Computed values

Q: What does r2SCAN+rVV10 give for amorphous Zn55Sn21Ga13Al11 oxide (remark: a learned potential made the glass; this method failed its lab check; its conductivities tend to be low)?
A: The thermal conductivity (Allen-Feldman, 100 K) is 0.443 W/m-K, the thermal conductivity (Allen-Feldman, 150 K) is 0.583 W/m-K, the thermal conductivity (Allen-Feldman, 200 K) is 0.679 W/m-K, the thermal conductivity (Allen-Feldman, 250 K) is 0.746 W/m-K, the thermal conductivity (Allen-Feldman, 400 K) is 0.850 W/m-K and the thermal conductivity (Allen-Feldman, 500 K) is 0.881 W/m-K.

Q: What does r2SCAN+rVV10 give for amorphous Ge40Ga26Se34 (remark: a learned potential made the glass; this method failed its lab check; its conductivities tend to be low)?
A: The thermal conductivity (Allen-Feldman, 600 K) is 0.293 W/m-K.

Q: What does r2SCAN+rVV10 give for amorphous Ge41Te59 (remark: a learned potential made the glass; this method failed its lab check; its conductivities tend to be low)?
A: The thermal conductivity (Allen-Feldman, 100 K) is 0.149 W/m-K, the thermal conductivity (Allen-Feldman, 150 K) is 0.155 W/m-K, the thermal conductivity (Allen-Feldman, 200 K) is 0.158 W/m-K, the thermal conductivity (Allen-Feldman, 250 K) is 0.159 W/m-K, the thermal conductivity (Allen-Feldman, 400 K) is 0.160 W/m-K and the thermal conductivity (Allen-Feldman, 500 K) is 0.161 W/m-K.

Q: What does r2SCAN+rVV10 give for a-SiAlOx (Si:Al = 53:47) (remark: a learned potential made the glass; this method failed its lab check; its conductivities tend to be low)?
A: The thermal conductivity (Allen-Feldman, 100 K) is 0.439 W/m-K, the thermal conductivity (Allen-Feldman, 150 K) is 0.638 W/m-K, the thermal conductivity (Allen-Feldman, 200 K) is 0.782 W/m-K, the thermal conductivity (Allen-Feldman, 250 K) is 0.888 W/m-K, the thermal conductivity (Allen-Feldman, 400 K) is 1.07 W/m-K and the thermal conductivity (Allen-Feldman, 500 K) is 1.14 W/m-K.